Relaxed structures from a DFT study of these cases:
- Ir in place of one Si atom in the top plane of the Si/Ti-terminated C54-TiSi2(131) surface; axes a < b < c
- Ir in place of one Si atom 0.5 Å below the Si/Ti-terminated C54-TiSi2(131) surface; axes a < b < c
- Ir in place of one Si atom 2.8 Å below the Si/Ti-terminated C54-TiSi2(131) surface; axes a < b < c
- Ir in place of one Si atom 4.6 Å below the Si/Ti-terminated C54-TiSi2(131) surface; axes a < b < c

They can include metastable forms, forms that only their symmetry keeps from distorting, and reference structures, such as a clean host or a free molecule. Many lattices were held, and may come from another functional. Learned potentials proposed many of the starting structures, and made any amorphous part.

A slab (1 Ir, 39 Si and 20 Ti atoms), relaxed in rev-vdW-DF2 with the first 18 atoms held:
60
Lattice="8.3057 0 0 -4.139 8.8658 0 0 0 23.3" pbc="T T F"
Si -1.577 3.965 5.5
Si 1.216 3.954 5.54
Ti 3.972 3.96 5.52
Ti -2.25 8.393 5.52
Si 0.507 8.398 5.5
Si 3.299 8.387 5.54
Si 0.493 1.588 6.075
Si 3.285 1.577 6.115
Ti 6.042 1.582 6.095
Ti -0.18 6.015 6.095
Si 2.576 6.021 6.075
Si 5.368 6.01 6.115
Ti -0.194 3.316 7.821
Si 2.562 3.321 7.801
Si 5.355 3.31 7.841
Si -0.868 7.743 7.841
Ti 1.889 7.749 7.821
Si 4.646 7.754 7.801
Si 4.607 0.959 8.323
Si -1.615 5.391 8.318
Ti 1.864 0.94 8.361
Si 7.42 0.932 8.386
Si 1.202 5.365 8.38
Ti 3.946 5.376 8.368
Si 1.197 2.657 10.134
Ti 3.955 2.671 10.116
Si 6.712 2.66 10.096
Ti -2.274 7.11 10.096
Si 0.489 7.101 10.09
Si 3.264 7.096 10.135
Si 0.459 0.305 10.652
Si 3.271 0.293 10.694
Ti 6.014 0.293 10.686
Ti -0.209 4.716 10.664
Si 2.545 4.743 10.678
Si 5.336 4.736 10.677
Ti -0.202 2.018 12.435
Si 5.335 2.01 12.441
Si 2.527 2.059 12.386
Si -0.9 6.409 12.39
Si 4.606 6.482 12.378
Ti 1.853 6.481 12.465
Si -1.626 4.061 12.936
Ti 3.929 4.114 12.979
Ti -2.283 8.512 12.976
Si 0.412 8.5 13.022
Si 1.188 4.076 13.052
Si 3.308 8.507 13.111
Ti -2.317 5.804 14.613
Ti 3.931 1.507 14.682
Si 6.589 1.498 14.656
Si 3.3 5.892 14.729
Si 0.262 6.015 14.698
Si 1.213 1.406 14.793
Ti -0.269 3.503 15.225
Si 2.479 3.595 15.23
Ti 1.793 7.959 15.243
Ir -1.164 8.099 15.209
Si 5.237 3.56 15.319
Si 4.603 7.915 15.446

A slab (1 Ir, 39 Si and 20 Ti atoms), relaxed in rev-vdW-DF2 with the first 18 atoms held:
60
Lattice="8.3057 0 0 -4.139 8.8658 0 0 0 23.3" pbc="T T F"
Si -1.577 3.965 5.5
Si 1.216 3.954 5.54
Ti 3.972 3.96 5.52
Ti -2.25 8.393 5.52
Si 0.507 8.398 5.5
Si 3.299 8.387 5.54
Si 0.493 1.588 6.075
Si 3.285 1.577 6.115
Ti 6.042 1.582 6.095
Ti -0.18 6.015 6.095
Si 2.576 6.021 6.075
Si 5.368 6.01 6.115
Ti -0.194 3.316 7.821
Si 2.562 3.321 7.801
Si 5.355 3.31 7.841
Si -0.868 7.743 7.841
Ti 1.889 7.749 7.821
Si 4.646 7.754 7.801
Ti 1.857 0.944 8.347
Si 4.606 0.957 8.315
Si -1.61 5.389 8.33
Si 7.423 0.933 8.371
Si 1.208 5.359 8.389
Ti 3.951 5.371 8.384
Si 1.179 2.662 10.11
Ti 3.95 2.681 10.111
Si 6.706 2.671 10.083
Ti -2.258 7.092 10.137
Si 0.489 7.093 10.107
Si 3.278 7.081 10.162
Si 0.464 0.295 10.623
Si 3.233 0.303 10.623
Ti 6.037 0.287 10.676
Ti -0.207 4.72 10.706
Si 2.544 4.74 10.691
Si 5.347 4.722 10.717
Ti -0.211 1.982 12.419
Si 2.545 2.031 12.393
Si 5.387 2.043 12.45
Si -0.945 6.386 12.481
Ti 1.858 6.438 12.531
Si 4.634 6.443 12.455
Si 0.425 8.655 12.654
Ti -2.319 8.54 12.908
Si 1.147 4.025 12.98
Si -1.587 4.069 13.012
Ti 3.937 4.055 12.958
Si 3.309 8.467 13.023
Ir -0.132 7.548 14.609
Ti 3.882 1.333 14.656
Si 1.113 1.384 14.73
Si 6.573 1.391 14.655
Si 3.419 5.72 14.786
Ti -2.276 5.781 14.751
Si 0.875 5.477 14.962
Si 2.533 3.397 15.184
Ti -0.318 3.346 15.27
Si 5.232 3.422 15.287
Ti 2.204 7.841 15.373
Si -2.233 8.232 15.621

A slab (1 Ir, 39 Si and 20 Ti atoms), relaxed in rev-vdW-DF2 with the first 18 atoms held:
60
Lattice="8.3057 0 0 -4.139 8.8658 0 0 0 23.3" pbc="T T F"
Si -1.577 3.965 5.5
Si 1.216 3.954 5.54
Ti 3.972 3.96 5.52
Ti -2.25 8.393 5.52
Si 0.507 8.398 5.5
Si 3.299 8.387 5.54
Si 0.493 1.588 6.075
Si 3.285 1.577 6.115
Ti 6.042 1.582 6.095
Ti -0.18 6.015 6.095
Si 2.576 6.021 6.075
Si 5.368 6.01 6.115
Ti -0.194 3.316 7.821
Si 2.562 3.321 7.801
Si 5.355 3.31 7.841
Si -0.868 7.743 7.841
Ti 1.889 7.749 7.821
Si 4.646 7.754 7.801
Si 4.609 0.957 8.332
Si -1.616 5.391 8.316
Ti 1.867 0.94 8.36
Si 7.423 0.935 8.382
Si 1.199 5.366 8.38
Ti 3.947 5.375 8.357
Si 1.193 2.677 10.12
Ti 3.943 2.668 10.126
Si 6.697 2.674 10.07
Ti -2.264 7.102 10.099
Si 0.493 7.109 10.1
Si 3.286 7.099 10.127
Si 0.485 0.295 10.666
Si 3.255 0.292 10.708
Ti 6.018 0.301 10.708
Ti -0.214 4.729 10.669
Si 2.548 4.749 10.66
Si 5.334 4.733 10.682
Ti -0.208 2.047 12.379
Si 2.504 2.024 12.4
Si 5.303 2.005 12.446
Si 4.653 6.445 12.409
Si -0.856 6.432 12.454
Ti 1.873 6.474 12.457
Si -1.649 4.025 12.926
Si 3.299 8.477 12.87
Si 1.204 4.065 12.974
Ti 3.921 4.074 12.981
Si 0.434 8.55 12.982
Ti -2.314 8.509 13.066
Ti -2.206 5.737 14.634
Ti 3.713 1.417 14.719
Si 0.409 5.834 14.684
Ir -0.13 0.826 14.776
Si 3.389 5.851 14.78
Ti -0.229 3.317 15.114
Ti 1.9 7.967 15.148
Si 2.458 3.669 15.255
Si -0.884 7.855 15.299
Si 5.033 3.629 15.422
Si 6.109 1.566 15.564
Si -3.385 7.679 15.553

A slab (1 Ir, 39 Si and 20 Ti atoms), relaxed in rev-vdW-DF2 with the first 18 atoms held:
60
Lattice="8.3057 0 0 -4.139 8.8658 0 0 0 23.3" pbc="T T F"
Si -1.577 3.965 5.5
Si 1.216 3.954 5.54
Ti 3.972 3.96 5.52
Ti -2.25 8.393 5.52
Si 0.507 8.398 5.5
Si 3.299 8.387 5.54
Si 0.493 1.588 6.075
Si 3.285 1.577 6.115
Ti 6.042 1.582 6.095
Ti -0.18 6.015 6.095
Si 2.576 6.021 6.075
Si 5.368 6.01 6.115
Ti -0.194 3.316 7.821
Si 2.562 3.321 7.801
Si 5.355 3.31 7.841
Si -0.868 7.743 7.841
Ti 1.889 7.749 7.821
Si 4.646 7.754 7.801
Si 4.611 0.955 8.32
Si -1.614 5.393 8.329
Ti 1.863 0.942 8.361
Si 7.422 0.931 8.385
Si 1.2 5.364 8.379
Ti 3.951 5.375 8.364
Si 1.194 2.665 10.13
Ti 3.953 2.671 10.106
Si 6.718 2.662 10.108
Ti -2.278 7.109 10.123
Si 0.482 7.098 10.088
Si 3.264 7.095 10.128
Si 0.452 0.312 10.665
Si 3.268 0.297 10.665
Ti 6.005 0.288 10.671
Ti -0.209 4.727 10.675
Si 2.559 4.736 10.663
Si 5.34 4.729 10.687
Si 5.365 1.999 12.44
Si 2.567 2.058 12.373
Si -0.909 6.441 12.442
Ti 1.849 6.466 12.42
Si 4.616 6.471 12.408
Ti -0.164 2.001 12.482
Si -1.62 4.035 12.935
Si 0.422 8.513 12.937
Si 1.201 4.09 12.99
Ti 3.959 4.089 13.021
Si 3.225 8.49 12.991
Ti -2.309 8.57 12.958
Si 0.323 5.876 14.585
Ti 3.904 1.362 14.66
Ti -2.294 5.742 14.659
Si 6.77 1.307 14.78
Si 3.205 5.787 14.753
Ir 1.169 1.218 15.12
Si 2.41 3.371 15.114
Ti -0.225 3.432 15.175
Ti 1.746 7.846 15.222
Si 4.595 7.824 15.192
Si 5.374 3.388 15.266
Si -1.184 8.017 15.37

A slab (1 Ir, 39 Si and 20 Ti atoms), relaxed in rev-vdW-DF2 with the first 18 atoms held:
60
Lattice="8.3057 0 0 -4.139 8.8658 0 0 0 23.3" pbc="T T F"
Si -1.577 3.965 5.5
Si 1.216 3.954 5.54
Ti 3.972 3.96 5.52
Ti -2.25 8.393 5.52
Si 0.507 8.398 5.5
Si 3.299 8.387 5.54
Si 0.493 1.588 6.075
Si 3.285 1.577 6.115
Ti 6.042 1.582 6.095
Ti -0.18 6.015 6.095
Si 2.576 6.021 6.075
Si 5.368 6.01 6.115
Ti -0.194 3.316 7.821
Si 2.562 3.321 7.801
Si 5.355 3.31 7.841
Si -0.868 7.743 7.841
Ti 1.889 7.749 7.821
Si 4.646 7.754 7.801
Si 4.606 0.96 8.317
Si -1.615 5.389 8.318
Ti 1.867 0.942 8.369
Si 7.424 0.936 8.378
Si 1.198 5.362 8.382
Ti 3.949 5.372 8.366
Si 1.198 2.672 10.132
Ti 3.961 2.668 10.124
Si 6.718 2.677 10.075
Ti -2.276 7.106 10.106
Si 0.484 7.094 10.074
Si 3.271 7.091 10.123
Si 0.466 0.298 10.672
Si 3.263 0.277 10.709
Ti 6.012 0.299 10.672
Ti -0.19 4.723 10.718
Si 2.558 4.728 10.674
Si 5.362 4.724 10.694
Si 2.563 2.063 12.344
Si 5.365 2.004 12.425
Ti -0.201 2.059 12.407
Ti 1.828 6.432 12.423
Si 4.624 6.476 12.366
Si -0.895 6.471 12.456
Si -1.646 4.065 12.935
Si 0.454 8.525 12.918
Si 3.211 8.467 12.878
Ti 3.958 4.076 13.028
Ti -2.351 8.575 13.039
Si 1.182 4.099 13.152
Ti -2.31 5.82 14.635
Si 3.301 5.998 14.594
Ti 4.05 1.344 14.69
Si 1.619 1.985 14.666
Ir 7.846 0.842 14.829
Si 0.431 5.826 14.868
Ti -0.521 3.434 15.23
Si -0.957 7.908 15.17
Ti 1.778 8.005 15.197
Si 5.167 3.599 15.357
Si -3.545 7.754 15.541
Si 6.097 1.639 16.257

A slab (1 Ir, 39 Si and 20 Ti atoms), relaxed in rev-vdW-DF2 with the first 18 atoms held:
60
Lattice="8.3057 0 0 -4.139 8.8658 0 0 0 23.3" pbc="T T F"
Si -1.577 3.965 5.5
Si 1.216 3.954 5.54
Ti 3.972 3.96 5.52
Ti -2.25 8.393 5.52
Si 0.507 8.398 5.5
Si 3.299 8.387 5.54
Si 0.493 1.588 6.075
Si 3.285 1.577 6.115
Ti 6.042 1.582 6.095
Ti -0.18 6.015 6.095
Si 2.576 6.021 6.075
Si 5.368 6.01 6.115
Ti -0.194 3.316 7.821
Si 2.562 3.321 7.801
Si 5.355 3.31 7.841
Si -0.868 7.743 7.841
Ti 1.889 7.749 7.821
Si 4.646 7.754 7.801
Si 4.61 0.955 8.336
Si -1.617 5.384 8.32
Ti 1.868 0.941 8.352
Si 7.414 0.94 8.393
Si 1.206 5.367 8.38
Ti 3.949 5.374 8.36
Si 1.218 2.673 10.112
Si 6.707 2.673 10.131
Ti -2.278 7.095 10.101
Si 0.48 7.121 10.081
Si 3.248 7.104 10.127
Ti 3.979 2.657 10.15
Si 0.46 0.279 10.632
Si 3.261 0.286 10.708
Ti 6.006 0.317 10.735
Ti -0.212 4.738 10.672
Si 2.569 4.734 10.681
Si 5.338 4.728 10.71
Ti -0.096 2.031 12.342
Si 2.614 2.012 12.421
Si -0.93 6.449 12.442
Ti 1.802 6.47 12.398
Si 4.555 6.468 12.352
Si -1.694 4.025 12.833
Si 0.365 8.615 12.925
Si 1.173 4.099 13.012
Ti 3.946 4.069 13.045
Ti -2.368 8.535 12.961
Si 3.189 8.553 13.037
Ir 5.919 1.731 13.477
Ti -2.395 5.785 14.617
Si 1.039 1.381 14.73
Si 0.265 5.856 14.656
Si 3.135 5.864 14.667
Ti 3.728 1.339 14.832
Ti -0.429 3.419 15.077
Ti 1.671 7.955 15.132
Si 2.388 3.514 15.184
Si 4.466 7.904 15.199
Si 5.225 3.391 15.33
Si -1.095 7.861 15.27
Si 6.612 1.373 15.83

A slab (1 Ir, 39 Si and 20 Ti atoms), relaxed in rev-vdW-DF2 with the first 18 atoms held:
60
Lattice="8.3057 0 0 -4.139 8.8658 0 0 0 23.3" pbc="T T F"
Si -1.577 3.965 5.5
Si 1.216 3.954 5.54
Ti 3.972 3.96 5.52
Ti -2.25 8.393 5.52
Si 0.507 8.398 5.5
Si 3.299 8.387 5.54
Si 0.493 1.588 6.075
Si 3.285 1.577 6.115
Ti 6.042 1.582 6.095
Ti -0.18 6.015 6.095
Si 2.576 6.021 6.075
Si 5.368 6.01 6.115
Ti -0.194 3.316 7.821
Si 2.562 3.321 7.801
Si 5.355 3.31 7.841
Si -0.868 7.743 7.841
Ti 1.889 7.749 7.821
Si 4.646 7.754 7.801
Si 4.613 0.957 8.331
Si -1.617 5.386 8.315
Ti 1.859 0.944 8.351
Si 7.419 0.94 8.4
Si 1.199 5.362 8.372
Ti 3.943 5.374 8.355
Si 1.189 2.664 10.13
Ti 3.955 2.673 10.108
Ti -2.268 7.107 10.096
Si 0.492 7.085 10.089
Si 3.282 7.081 10.13
Si 6.668 2.679 10.155
Si 0.465 0.31 10.652
Si 3.249 0.28 10.674
Ti 6.018 0.28 10.705
Ti -0.207 4.719 10.687
Si 2.561 4.731 10.677
Si 5.341 4.74 10.672
Si 2.638 2.041 12.346
Ti -0.197 2.034 12.426
Si -0.864 6.457 12.449
Ti 1.894 6.45 12.446
Si 4.663 6.504 12.372
Ir 5.332 2.105 12.546
Ti -2.274 8.545 12.948
Si 0.477 8.517 12.911
Si -1.598 4.124 12.977
Ti 3.91 4.204 13.033
Si 1.229 4.056 13.066
Si 3.319 8.48 13.053
Ti 3.97 1.422 14.62
Si 6.63 1.436 14.626
Si 1.246 1.422 14.675
Ti -2.271 5.886 14.656
Si 0.377 5.893 14.68
Si 3.311 5.934 14.764
Ti -0.211 3.459 15.237
Si 5.397 3.509 15.18
Ti 1.819 7.917 15.237
Si -0.939 7.976 15.241
Si 2.472 3.535 15.251
Si -3.652 7.981 15.287

A slab (1 Ir, 39 Si and 20 Ti atoms), relaxed in rev-vdW-DF2 with the first 18 atoms held:
60
Lattice="8.3057 0 0 -4.139 8.8658 0 0 0 23.3" pbc="T T F"
Si -1.577 3.965 5.5
Si 1.216 3.954 5.54
Ti 3.972 3.96 5.52
Ti -2.25 8.393 5.52
Si 0.507 8.398 5.5
Si 3.299 8.387 5.54
Si 0.493 1.588 6.075
Si 3.285 1.577 6.115
Ti 6.042 1.582 6.095
Ti -0.18 6.015 6.095
Si 2.576 6.021 6.075
Si 5.368 6.01 6.115
Ti -0.194 3.316 7.821
Si 2.562 3.321 7.801
Si 5.355 3.31 7.841
Si -0.868 7.743 7.841
Ti 1.889 7.749 7.821
Si 4.646 7.754 7.801
Si 4.616 0.952 8.323
Ti 1.868 0.947 8.394
Si 7.417 0.93 8.406
Si -1.654 5.365 8.365
Si 1.178 5.374 8.394
Ti 3.944 5.375 8.363
Si 1.185 2.706 10.144
Ti 3.958 2.678 10.105
Si 6.665 2.683 10.114
Si 0.471 7.13 10.093
Si 3.257 7.123 10.131
Ti -2.271 7.203 10.107
Si 3.274 0.335 10.738
Ti 6.003 0.301 10.712
Si 0.446 0.358 10.707
Ti -0.25 4.749 10.694
Si 2.619 4.788 10.692
Ir 5.364 4.834 10.71
Si 2.541 2.099 12.409
Si 4.656 6.539 12.418
Si 5.357 2.028 12.484
Ti -0.204 2.076 12.484
Si -0.894 6.494 12.491
Ti 1.871 6.509 12.454
Si -1.683 4.126 12.903
Ti 3.943 4.15 12.973
Ti -2.287 8.606 13.009
Si 0.45 8.553 12.979
Si 1.19 4.119 13.054
Si 3.294 8.544 13.091
Ti 3.936 1.426 14.694
Si 6.579 1.468 14.709
Ti -2.269 5.856 14.678
Si 0.373 5.908 14.705
Si 3.317 5.884 14.74
Si 1.216 1.451 14.771
Ti -0.274 3.491 15.242
Si 2.547 3.536 15.238
Si 5.251 3.548 15.29
Ti 1.827 7.913 15.25
Si -3.679 7.965 15.281
Si -0.962 7.974 15.303
